Compound & Space group & Case & Method & Result \\
\hline
diamond cubic Si & - & Te–H defect pair (Te_Si–Hᵢ), charge +1, C3v symmetry, atom: the defect's H, with 1 Si as neighbours & DFT-r2SCAN & largest principal self-force constant with all other atoms frozen 13.7 eV/Å²; self-force constant along the middle principal axis with the rest of the lattice frozen 2.36 eV/Å²; lowest eigenvalue of the single-atom Hessian (all other atoms frozen) 2.30 eV/Å²; ΔZPE (H − D, harmonic approximation) 63 meV \\
alpha-quartz SiO₂ & - & B in an interstitial position (Bᵢ), charge -1, C1 symmetry, atom: the defect's B, with 1 O and 2 Si as neighbours & DFT-r2SCAN & largest principal self-force constant with all other atoms frozen 52.9 eV/Å²; self-force constant along the middle principal axis with the rest of the lattice frozen 28.3 eV/Å²; lowest eigenvalue of the single-atom Hessian (all other atoms frozen) 9.22 eV/Å² \\
beta-Ga₂O₃ & #12 & C–N defect pair (C_O–N_O), charge -1, at a 3-fold site of O, C1 but nearly Cs symmetry, atom: the defect's N, with 1 C and 3 Ga as neighbours & DFT-r2SCAN & largest principal self-force constant with all other atoms frozen 24.3 eV/Å²; self-force constant along the middle principal axis with the rest of the lattice frozen 23.6 eV/Å²; lowest eigenvalue of the single-atom Hessian (all other atoms frozen) 20.4 eV/Å² \\
monoclinic HfO₂ & #14 & O-site C (C_O), charge +4, at a 3-fold site of O, C1 symmetry, atom: the defect's C, with 2 O and 2 Hf as neighbours & DFT-r2SCAN & largest principal self-force constant with all other atoms frozen 51.6 eV/Å²; self-force constant along the middle principal axis with the rest of the lattice frozen 43.2 eV/Å²; lowest eigenvalue of the single-atom Hessian (all other atoms frozen) 11.9 eV/Å² \\